Calculated properties

in-layer Cr interstitial defect in free-standing ML 2H-WS2; r²SCAN+rVV10 (remark: the same atoms are lower as another defect; not checked against measurements); binding energy of the free neutral atom to the sheet (positive if bound) -1.09 eV
otherwise H-covered Si(110), reaction SiH2Cl2(g) → SiH2Cl* + Cl* (dissociative adsorption) at two bonded surface atoms (bare Si and bare Si), 1.25 nm² cell; transition-state theory on HSE06-D3(BJ)//r²SCAN+rVV10 with a CCSD(T) cluster correction (remark: r2SCAN+rVV10 missed its lab check on barriers); log10 r (r in s⁻¹ per free site), from the gas phase at 1 Torr and 400 °C 2.4; log10 r (r in s⁻¹ per free site), from the gas phase at 1 Torr and 600 °C 2.1; log10 r (r in s⁻¹ per free site), from the gas phase at 1 Torr and 800 °C 2.0; log10 r (r in s⁻¹ per free site), from the gas phase at 1 Torr and 1000 °C 1.9; common logarithm of the rate constant in s⁻¹ for the adsorbed reactant to cross the barrier at 400 °C 10.9; common logarithm of the rate constant in s⁻¹ for the adsorbed reactant to cross the barrier at 600 °C 11.1
In(CH3)3* on clean TiN(100), molecular adsorption, coverage 0.86 nm⁻²; r²SCAN+rVV10; net atoms-in-molecules (Bader) charge on the adsorbate -0.14 e; ΔWF on adsorption 0.18 eV
InGaZnO4 (P2/m), interstitial F, Ga and Zn ordered in rows, charge 0, spin 1/2, about Cs symmetry, nucleus: Ga with 5 O at 1.90 to 2.00 Å, 2.0 Å from the atom with the most spin; HSE06; CQ(⁶⁹Ga) 10.5 MHz; quadrupolar asymmetry parameter ηQ 0.55; spin density integrated over the atom's Voronoi cell -0.012 electrons; s-orbital spin population in the atom's PAW sphere -0.007 electrons; p-orbital spin population in the atom's PAW sphere -0.009 electrons; d-orbital spin population in the atom's PAW sphere 0.001 electrons